DFT results

[PBEsol] BaO in P63/m: polycrystalline transverse sound velocity = 1.337 km s⁻¹, θD from elastic constants = 143.7 K; vs observed: BaO (NaCl structure, Fm-3m): Debye temperature 291 K (from elastic constants, from measured elastic constants); BaO (rock salt, Fm-3m): transverse speed of sound 2.473 km/s (280 K, adiabatic, Hill average of single-crystal constants, ultrasonic pulse)
[PBEsol] SnGaMg₄ in P4/mmm: bulk modulus B = 44 GPa
[PBEsol] In₆Cd₂Sr₂O₁₂Te in Fmm2 (remark: doubtful: the cell and its end members may not have kept one structure): ΔE_mix vs. I4̄3m Sr₄In₆O₁₂Te and I4̄3m Cd₄In₆O₁₂Te = -0.498 meV atom⁻¹
[r2SCAN+rVV10] ZrNi2Si2 in I4/mmm, +1.5% uniaxial strain along [001]: mean density of states in a window of roughly ±0.2 eV centred on EF = 0.573 states/eV per atom, energy difference ΔE with respect to the unstrained lattice = 1.766 meV atom⁻¹, uniaxial stress (tension positive) = 2.731 GPa
[PBEsol] VTaNb₂C₂ in Cm: average Nb-site bond length (3 nearest neighbors) = 2.177 Å
[HSE06] magnesium metavanadate (MgV₂O₆) in C2/m, -0.8% (010) biaxial strain: theoretical electronic band gap = 4.3 eV
[HSE06] CdLaSi in P6₃/mmc: theoretical electronic band gap = 0.0 eV
[LDA] YCuOSe in P4/nmm: softest optical mode frequency at q = 0 (negative if unstable) = 63.09 1/cm, mean clamped-ion dielectric constant = 8.196, static refractive index n(0) averaged over directions = 2.863
[r2SCAN+D4] Zn3Al2Te6 in R3: CBM effective mass = 0.17 m_0
[PET-MAD-S 1.6+D3(BJ) (machine-learned potential)] Hg₃Cd₂STe₄ in R3m: Hill shear modulus = 10.05 GPa, E_VRH = 28.00 GPa, elastic modulus C11 = 62.02 GPa, elastic modulus C12 = 34.89 GPa, elastic modulus C13 = 31.61 GPa, elastic modulus C33 = 71.98 GPa
[PBEsol] NbNaTe₂ in P6̄m2: V/N = 25 Å³ per atom
[LDA] CsSbCl6 in R-3: theoretical direct gap Eg,dir = 1.520 eV
[vdW-DF2] CdIn₂F₄ in I4/mmm: bulk modulus B = 20 GPa
[DD-r2SCANH] barium tetrafluorostannate (BaSnF₄) in Amm2: theoretical electronic band gap = 6.0 eV
[optB88-vdW] HfTiSe4 in P2/m, at 4 GPa: mean density of states in a window of roughly ±0.2 eV centred on EF = 0.241 states/eV per atom
[r2SCAN] Al2Se2Te in I41md: E_form = -0.9 eV/atom
[HSE06] In2GaPAs2 in Imm2: theoretical direct gap Eg,dir = 0.791 eV, directional harmonic mean hole mass ⟨1/mh*⟩⁻¹ = 0.120 m_0
[vdW-DF2] Hg₃MgS₂Te₂ in R3m: E_form = -0.2 eV/atom
[PBEsol] ZnCd₆S₂Se₅ in R3m: V/N = 26 Å³ per atom
[HSE06] Nb2Ge3 in I4/mmm, on the lattice of W2Ge3: theoretical electronic band gap = 0.0 eV
[PET-OMAD-S (machine-learned potential)] HgCd4SSe4 in R3m: V/N = 28 Å³ per atom
[r2SCAN] Al₃Co₂Fe₄Si₃ in Imm2: average distance between Fe and its 8 nearest neighbours = 2.394 Å
[r2SCAN] Ca₃NP in P6₃/mmc (remark: without LO-TO splitting): top zone-centre optical mode = 654 1/cm
[PBEsol] Ba2CaSnSeS3 in Pm (remark: doubtful): directional harmonic mean hole mass ⟨1/mh*⟩⁻¹ = 0.533 m_0